Calculated properties

## Si-O bond of Si(OH)3-OB(OH)2 (model cluster of borosilicate glass) cleaved in water by two HF units, associative reaction path, 1 M etchant as a preformed complex, 3 added explicit waters
LC-ωPBE-D3(BJ)/SMD//B3LYP-D4 results
remark: this method missed its lab check; the change with temperature is unreliable
log10 of the per-bond transition state theory rate in s⁻¹ at 80 °C with 1 M preformed etchant complex: 2.3

## aqueous cleavage of the Si-Ge bond of Si(OH)2-Ge on an edge of a ten-atom cage cut from silicon and capped with H, as on a (100) face, with Si elsewhere (a cluster model of SiGe) by F⁻, microsolvated by 3 extra waters, 1 mol/L etchant, associative route
LC-ωPBE-D3(BJ)/SMD//B3LYP-D4 results
remark: this method missed its lab check; the change with temperature is unreliable; ωB97M-V's barriers for Ge and SiGe are far above those from measured etch rates
base-10 logarithm of the per-bond Eyring rate in s⁻¹ at 80 °C and an etchant concentration of 1 mol L⁻¹: 3.9

## aqueous Sc-O scission with HF2⁻ as the etching species (Sc(OH)2(H2O)-OSc(OH)2(H2O) cluster for Sc2O3), 3 additional explicit water molecules, 1 M etchant, pathway in which the metal first binds the incoming group
PBE0-D3(BJ)/SMD//B3LYP-D4 results
remark: this method missed its lab check; the change with temperature is unreliable; the metal has fewer neighbors than in many solids, so may react far more easily than its film; the metal may hold too few waters; ωB97M-V's barriers on metals are below measured ones; forms with a further bridge, which can be much lower, were left out
base-10 logarithm of the per-bond Eyring rate in s⁻¹ at 80 °C and an etchant concentration of 1 mol L⁻¹: 5.4

## Al-N bond breaking by H2O in the water-solvated Al(OH)2(H2O)-NHAl(OH)2(H2O) cluster model of AlN, model with 3 extra explicit waters, bond hydrolysis in pure water
DLPNO-CCSD(T)/CBS//B3LYP-D4 plus ωB97M-V/SMD solvation results
remark: this method missed its lab check; the change with temperature is unreliable; the metal has fewer neighbors than in many solids, so may react far more easily than its film; the metal may hold too few waters; ωB97M-V's barriers on metals are below measured ones; forms with a further bridge, which can be much lower, were left out
log₁₀(k_TST/s⁻¹) per bond (pure H₂O, 80 °C): 3.8
log₁₀(k_TST/s⁻¹) per bond (pure H₂O, 160 °C): 3.6

## Ge-Si bond breaking by HF(aq) in SiGe modeled as a Ge(SiH3)(OH)2-SiH3 cluster, no additional explicit waters, 1 M etchant, direct pathway without adduct formation
ωB97M-V/C-PCM//B3LYP-D4 results
remark: this method missed its lab check; the change with temperature is unreliable; ωB97M-V's barriers for Ge and SiGe are far above those from measured etch rates
base-10 logarithm of the per-bond Eyring rate in s⁻¹ at 80 °C and an etchant concentration of 1 mol L⁻¹: -14.1

## the aqueous cleavage of the Ge-O bond of Ge(OH)3-OSiH3 (a cluster model of SiGe's oxide) by F⁻, 4 further explicit waters, etchant at 1 mol/L, associative path
r2SCAN-D4/SMD//B3LYP-D4 results
remark: this method missed its lab check; the change with temperature is unreliable
base-10 logarithm of the per-bond Eyring rate in s⁻¹ at 80 °C and an etchant concentration of 1 mol L⁻¹: 5.0

## hydrolysis of the Si–O bond in Si(OH)3-OSn(OH)3 (tin silicate cluster model) by water in aqueous solution, +3 explicit H2O, pure H2O, associative
r2SCAN-D4/SMD//B3LYP-D4 results
remark: this method missed its lab check; the change with temperature is unreliable; the metal has fewer neighbors than in many solids, so may react far more easily than its film; the metal may hold too few waters; forms with a further bridge, which can be much lower, were left out
log₁₀(k_TST/s⁻¹) per bond (pure H₂O, 80 °C): 3.8
log₁₀(k_TST/s⁻¹) per bond (pure H₂O, 160 °C): 5.6

## wet-chemical oxidation of the Si-Ge bond of the SiGe model cluster SiH(GeH3)(OH)-GeH3 by AcOOH with HF in water, 3 extra waters included explicitly, relative to the preassociated etchant at 1 M, multistep oxidation path
r2SCAN-D4/SMD//B3LYP-D4 results
remark: this method missed its lab check; the change with temperature is unreliable; ωB97M-V's barriers for Ge and SiGe are far above those from measured etch rates
log10 of the per-bond transition state theory rate in s⁻¹ at 80 °C with 1 M preformed etchant complex: 2.2

## HF2⁻-induced Si–H bond rupture in Si(SiH3)3-H (a molecular model of silicon) in aqueous media, no extra explicit H2O, [etchant] = 1 M, associative mechanism
PBE0-D3(BJ)/SMD//B3LYP-D4 results
remark: this method missed its lab check; the change with temperature is unreliable; with so few waters the barrier may be far off
base-10 logarithm of the per-bond Eyring rate in s⁻¹ at 80 °C and an etchant concentration of 1 mol L⁻¹: 0.1

## Si-O bond breaking by H2O in the water-solvated Si(OH)3-OSi(OSiH3)3 cluster model of SiO2, +3 explicit H2O, pure H2O, associative
ωB97M-V/C-PCM//B3LYP-D4 results
remark: this method missed its lab check; the change with temperature is unreliable
log₁₀(k_TST/s⁻¹) per bond (pure H₂O, 80 °C): -1.4
log₁₀(k_TST/s⁻¹) per bond (pure H₂O, 160 °C): -0.7

## aqueous cleavage of the Si-P bond of SiH2(OH)-PH2 (a cluster model of phosphorus-doped silicon) by water (helped by H3PO4), microsolvated by 3 extra waters, 1 mol/L etchant, associative route
r2SCAN-D4/SMD//B3LYP-D4 results
remark: this method missed its lab check; the change with temperature is unreliable
base-10 logarithm of the per-bond Eyring rate in s⁻¹ at 80 °C and an etchant concentration of 1 mol L⁻¹: 1.6
base-10 logarithm of the per-bond Eyring rate in s⁻¹ at 160 °C and an etchant concentration of 1 mol L⁻¹: 2.1

## water-only wet step that hydrolyses the Si-O bond of Si(OH)3-OSi(CH3)3 (silylated oxide or low-k film cluster model), +3 explicit H2O, pure H2O, associative
ωB97M-V/C-PCM//B3LYP-D4 results
remark: this method missed its lab check; the change with temperature is unreliable
log₁₀(k_TST/s⁻¹) per bond (pure H₂O, 80 °C): -4.7
log₁₀(k_TST/s⁻¹) per bond (pure H₂O, 160 °C): -3.4

## Si-O bond-breaking step in wet etching of Al silicate by aqueous H3PO4 (cluster model SiF3-OAl(OH)2(H2O)), microsolvated by 3 extra waters, 1 mol/L etchant, associative route
r2SCAN-D4/SMD//B3LYP-D4 results
remark: this method missed its lab check; the change with temperature is unreliable; the metal has fewer neighbors than in many solids, so may react far more easily than its film; the metal may hold too few waters; forms with a further bridge, which can be much lower, were left out
base-10 logarithm of the per-bond Eyring rate in s⁻¹ at 80 °C and an etchant concentration of 1 mol L⁻¹: 6.7
base-10 logarithm of the per-bond Eyring rate in s⁻¹ at 160 °C and an etchant concentration of 1 mol L⁻¹: 7.9

## the aqueous cleavage of the Si-N bond of Si(OH)3-NHSiH3 (a cluster model of silicon nitride) by HF, 6 further explicit waters, etchant at 1 mol/L, associative path
PBE0-D3(BJ)/SMD//B3LYP-D4 results
remark: this method missed its lab check; the change with temperature is unreliable; ωB97M-V's Si-N barriers are far below those from measured etch rates
base-10 logarithm of the per-bond Eyring rate in s⁻¹ at 80 °C and an etchant concentration of 1 mol L⁻¹: 3.4

## Ti-O bond breaking by H2O in the water-solvated Ti(OH)2F-OTi(OH)3 cluster model of TiO2, model with 3 extra explicit waters, bond hydrolysis in pure water
r2SCAN-D4/SMD//B3LYP-D4 results
remark: this method missed its lab check; the metal has fewer neighbors than in many solids, so may react far more easily than its film; the metal may hold too few waters; ωB97M-V's barriers on metals are below measured ones; forms with a further bridge, which can be much lower, were left out
log₁₀(k_TST/s⁻¹) per bond (pure H₂O, 25 °C): 4.7

## aqueous Ge-Si scission with OH⁻ as the etching species (GeH2(SiH3)-SiH3 cluster for SiGe), direct reaction in 1 M etchant without forming an adduct, 4 extra explicit solvent waters
r2SCAN-D4/SMD//B3LYP-D4 results
remark: this method missed its lab check; the change with temperature is unreliable; ωB97M-V's barriers for Ge and SiGe are far above those from measured etch rates
base-10 logarithm of the per-bond Eyring rate in s⁻¹ at 80 °C and an etchant concentration of 1 mol L⁻¹: -7.1

## Si–Si bond rupture in aqueous medium with HF2⁻ as the etching species (silicon represented by the cluster SiH(SiH3)2–SiH3), microsolvated by 6 extra waters, 1 mol/L etchant, associative route
r2SCAN-D4/SMD//B3LYP-D4 results
remark: this method missed its lab check; the change with temperature is unreliable; rough, as its top isn't a saddle
base-10 logarithm of the per-bond Eyring rate in s⁻¹ at 80 °C and an etchant concentration of 1 mol L⁻¹: -8.6

## the aqueous cleavage of the Si-O bond of Si(OH)2F-OH by F⁻, 3 further explicit waters, etchant at 1 mol/L, associative path
PBE0-D3(BJ)/SMD//B3LYP-D4 results
remark: this method missed its lab check
base-10 logarithm of the per-bond Eyring rate in s⁻¹ at 25 °C and an etchant concentration of 1 mol L⁻¹: -0.3

## the aqueous cleavage of the In-O bond of InCl2(H2O)-OIn(OH)2(H2O) (a cluster model of In2O3) by HF2⁻, 3 further explicit waters, etchant at 1 mol/L, a path on which the metal first binds the new group
r2SCAN-D4/SMD//B3LYP-D4 results
remark: this method missed its lab check; the change with temperature is unreliable; the metal has fewer neighbors than in many solids, so may react far more easily than its film; the metal may hold too few waters; ωB97M-V's barriers on metals are below measured ones; forms with a further bridge, which can be much lower, were left out
base-10 logarithm of the per-bond Eyring rate in s⁻¹ at 80 °C and an etchant concentration of 1 mol L⁻¹: 7.3

## aqueous HCl attack on the Sn-O bond joining Sn(OH)3 and OGa(OH)2(H2O) in a cluster model of an In/Ga/Zn/Sn oxide like IGZO or ITO, pathway with the new ligand coordinating to the metal first, 3 additional explicit waters, preformed etchant complex at 1 mol/L
r2SCAN-D4/SMD//B3LYP-D4 results
remark: this method missed its lab check; the metal has fewer neighbors than in many solids, so may react far more easily than its film; the metal may hold too few waters; ωB97M-V's barriers on metals are below measured ones; forms with a further bridge, which can be much lower, were left out
log10 of the per-bond transition state theory rate in s⁻¹ at 25 °C with 1 M preformed etchant complex: 3.9

## aqueous-phase reaction of H2O2 with the zirconium silicate model cluster Zr(OH)3–OSi(OH)3 that breaks the Zr–O bond but preserves the O–O bond, 3 additional explicit water molecules, 1 M etchant, pathway in which the metal first binds the incoming group
LC-ωPBE-D3(BJ)/SMD//B3LYP-D4 results
remark: this method missed its lab check; the change with temperature is unreliable; the metal has fewer neighbors than in many solids, so may react far more easily than its film; the metal may hold too few waters; ωB97M-V's barriers on metals are below measured ones; forms with a further bridge, which can be much lower, were left out
base-10 logarithm of the per-bond Eyring rate in s⁻¹ at 80 °C and an etchant concentration of 1 mol L⁻¹: 4.5

## the aqueous cleavage of the Sn-O bond of Sn(OH)3-OSn(OH)3 (a cluster model of SnO2) by NH2OH (by its O), 3 further explicit waters, etchant at 1 mol/L, a path on which the metal first binds the new group
ωB97M-V/C-PCM//B3LYP-D4 results
remark: this method missed its lab check; the change with temperature is unreliable; the metal has fewer neighbors than in many solids, so may react far more easily than its film; the metal may hold too few waters; ωB97M-V's barriers on metals are below measured ones; forms with a further bridge, which can be much lower, were left out
base-10 logarithm of the per-bond Eyring rate in s⁻¹ at 80 °C and an etchant concentration of 1 mol L⁻¹: 7.2

## reaction SiF3-OH + H3PO4 + H3O⁺ (Si–O cleavage, aq), associative reaction path, 1 M etchant as a preformed complex, 3 added explicit waters
r2SCAN-D4/SMD//B3LYP-D4 results
remark: this method missed its lab check; the change with temperature is unreliable
log10 of the per-bond transition state theory rate in s⁻¹ at 80 °C with 1 M preformed etchant complex: 3.4
log10 of the per-bond transition state theory rate in s⁻¹ at 160 °C with 1 M preformed etchant complex: 3.1

## aqueous cleavage of the Si-O bond of SiF3-OAl(OH)3⁻ (a cluster model of a silicate of Al) by acid hydrolysis with H3O⁺, microsolvated by 3 extra waters, 1 mol/L etchant, associative route
LC-ωPBE-D3(BJ)/SMD//B3LYP-D4 results
remark: this method missed its lab check; the change with temperature is unreliable; the metal has fewer neighbors than in many solids, so may react far more easily than its film; the metal may hold too few waters; forms with a further bridge, which can be much lower, were left out
base-10 logarithm of the per-bond Eyring rate in s⁻¹ at 80 °C and an etchant concentration of 1 mol L⁻¹: 5.9
base-10 logarithm of the per-bond Eyring rate in s⁻¹ at 160 °C and an etchant concentration of 1 mol L⁻¹: 5.4

## the aqueous cleavage of the Si-C bond of Si(OSiH3)2(OH)-CH3 (a cluster model of a low-k organosilicate) by HF with H3O⁺, 3 further explicit waters, etchant at 1 mol/L, its parts already together, associative path
LC-ωPBE-D3(BJ)/SMD//B3LYP-D4 results
remark: this method missed its lab check; the change with temperature is unreliable
log10 of the per-bond transition state theory rate in s⁻¹ at 80 °C with 1 M preformed etchant complex: -13.3

## aqueous-phase scission of the silicon–oxygen bond in Si(OSiH3)F2-OSiH3 (a molecular model for SiO2) by the F⁻ ion, microsolvated by 6 extra waters, 1 mol/L etchant, associative route
r2SCAN-D4/SMD//B3LYP-D4 results
remark: this method missed its lab check; the change with temperature is unreliable
base-10 logarithm of the per-bond Eyring rate in s⁻¹ at 80 °C and an etchant concentration of 1 mol L⁻¹: 7.2

## Si-O bond cleavage of Si(OH)2-O in ring Si(OH)2O(SiH2O) (strained-SiO2 cluster model) by H2O with NH3 assistance, in aqueous solution, microsolvated by 3 extra waters, 1 mol/L etchant, associative route
PBE0-D3(BJ)/SMD//B3LYP-D4 results
remark: this method missed its lab check; the change with temperature is unreliable
base-10 logarithm of the per-bond Eyring rate in s⁻¹ at 80 °C and an etchant concentration of 1 mol L⁻¹: 8.0

## wet-etch step in which aqueous F⁻ together with NH4⁺ breaks the Si-O bond of Si(OSiH3)(OH)2-OH (cluster model for SiO2), associative reaction path, 1 M etchant as a preformed complex, 3 added explicit waters
LC-ωPBE-D3(BJ)/SMD//B3LYP-D4 results
remark: this method missed its lab check; the change with temperature is unreliable
log10 of the per-bond transition state theory rate in s⁻¹ at 80 °C with 1 M preformed etchant complex: 2.1

## the aqueous cleavage of the Sn-O bond of Sn(CH3)(OH)2-OSn(OH)2CH3 (a cluster model of a tin-oxo resist) by H2O2 (keeping its O-O bond), 3 further explicit waters, etchant at 1 mol/L, a path on which the metal first binds the new group
ωB97M-V/C-PCM//B3LYP-D4 results
remark: this method missed its lab check; the change with temperature is unreliable; the metal has fewer neighbors than in many solids, so may react far more easily than its film; the metal may hold too few waters; ωB97M-V's barriers on metals are below measured ones; forms with a further bridge, which can be much lower, were left out
base-10 logarithm of the per-bond Eyring rate in s⁻¹ at 80 °C and an etchant concentration of 1 mol L⁻¹: 9.7

## Ga-P bond breaking by H3PO4(aq) in GaP modeled as a Ga(OH)2(H2O)-PH2 cluster, 3 additional explicit water molecules, 1 M etchant, pathway in which the metal first binds the incoming group
ωB97M-V/SMD//B3LYP-D4 results
remark: this method missed its lab check; the change with temperature is unreliable; the metal has fewer neighbors than in many solids, so may react far more easily than its film; the metal may hold too few waters; ωB97M-V's barriers on metals are below measured ones
base-10 logarithm of the per-bond Eyring rate in s⁻¹ at 80 °C and an etchant concentration of 1 mol L⁻¹: 2.6
base-10 logarithm of the per-bond Eyring rate in s⁻¹ at 160 °C and an etchant concentration of 1 mol L⁻¹: 4.4

## aqueous-phase scission of the titanium–oxygen bond in TiF3-OTi(OH)3 (a molecular model for TiO2) by the F⁻ ion, 3 additional explicit water molecules, 1 M etchant, pathway in which the metal first binds the incoming group
r2SCAN-D4/SMD//B3LYP-D4 results
remark: this method missed its lab check; the metal has fewer neighbors than in many solids, so may react far more easily than its film; the metal may hold too few waters; ωB97M-V's barriers on metals are below measured ones; forms with a further bridge, which can be much lower, were left out
base-10 logarithm of the per-bond Eyring rate in s⁻¹ at 25 °C and an etchant concentration of 1 mol L⁻¹: 4.2

## wet-etch step hydrolysing the Ge-H bond of GeH(SiH3)2-H (SiGe cluster model) with acid H3O⁺ in water, direct reaction in 1 M etchant without forming an adduct, 3 extra explicit solvent waters
LC-ωPBE-D3(BJ)/SMD//B3LYP-D4 results
remark: this method missed its lab check; the change with temperature is unreliable; ωB97M-V's barriers for Ge and SiGe are far above those from measured etch rates
base-10 logarithm of the per-bond Eyring rate in s⁻¹ at 80 °C and an etchant concentration of 1 mol L⁻¹: -11.4
base-10 logarithm of the per-bond Eyring rate in s⁻¹ at 160 °C and an etchant concentration of 1 mol L⁻¹: -8.5